Simulation summary

## orthorhombic AlInCaS₄ (space group Cmcm)
r²SCAN results
vibrational free energy (50 K): 41 meV/atom
vibrational free energy (100 K): 38 meV/atom
vibrational free energy (200 K): 22 meV/atom
vibrational free energy (298 K): -4 meV/atom
vibrational free energy (600 K): -124 meV/atom
vibrational free energy (1000 K): -341 meV/atom

## monoclinic Y₂Cl₃ (space group C2/m)
r²SCAN+rVV10 results
rms displacement along one axis at 0 K (Y): 0.041 Å
rms displacement along one axis at 0 K (Cl): 0.055 Å

## Cu15Si4-type Li₁₅Ge₄
r²SCAN results
resistivity at 300 K: 150 μΩ cm

## tetragonal Be₂Sm₂GeO₇ (space group P4̄2₁m), temperature: 600 K
r²SCAN results
lattice thermal conductivity within one 100 nm grain (a): 2.6 W/(m K)
lattice thermal conductivity within one 100 nm grain (b): 2.6 W/(m K)
lattice thermal conductivity within one 100 nm grain (c): 2.4 W/(m K)

## triclinic SrPF₇ (space group P1̄), hole carriers
r²SCAN + SOC results
Seebeck coefficient at 600 K (doping 1e+18 per cm³): 748 μV/K
Seebeck coefficient at 600 K (doping 1e+19 per cm³): 550 μV/K
Seebeck coefficient at 600 K (doping 1e+20 per cm³): 351 μV/K
Seebeck coefficient at 600 K (doping 1e+21 per cm³): 151 μV/K

## Na2ZnGe (space group Cmcm), holes
HSE06 + SOC results
Seebeck coefficient at 900 K (doping 1e+18 per cm³): -44 μV/K
Seebeck coefficient at 900 K (doping 1e+19 per cm³): -37 μV/K
Seebeck coefficient at 900 K (doping 1e+20 per cm³): 36 μV/K
Seebeck coefficient at 900 K (doping 1e+21 per cm³): 82 μV/K

## tetragonal Al₂CuAgS₄ (space group I4̄2m), temperature: 600 K
r²SCAN results
lattice thermal conductivity within one 100 nm grain (a): 1.7 W/(m K)
lattice thermal conductivity within one 100 nm grain (b): 1.7 W/(m K)
lattice thermal conductivity within one 100 nm grain (c): 0.63 W/(m K)

## orthorhombic Au₂BaGeS₄ (space group I222)
r²SCAN+rVV10 and r²SCAN results
elastic constant (C44): 5.5 GPa
elastic constant (C55): 13.5 GPa
elastic constant (C66): 17.2 GPa

## SrBiO3 (space group R3)
r²SCAN results
largest shear thickness coupling k2: 14.0 %
largest clamped film e31f: 1.91 C/m²
largest harvesting figure: 14.9 GPa

## monoclinic Y₂BaF₈ (space group C2/m)
r²SCAN results
remark: without LO-TO splitting
highest zone-center phonon frequency: 451 cm⁻¹

## Sr4CrMoO8 (space group C2/m)
r²SCAN+U results
vibrational free energy (50 K): 57 meV/atom
vibrational free energy (100 K): 55 meV/atom
vibrational free energy (200 K): 44 meV/atom
vibrational free energy (298 K): 25 meV/atom
vibrational free energy (600 K): -73 meV/atom
vibrational free energy (1000 K): -259 meV/atom

## tetragonal Ba₂S₃ (space group I4₁md)
r²SCAN+rVV10 results
thermal expansion at 300 K (a): 27.0 ppm/K
thermal expansion at 300 K (b): 27.0 ppm/K
thermal expansion at 300 K (c): 7.6 ppm/K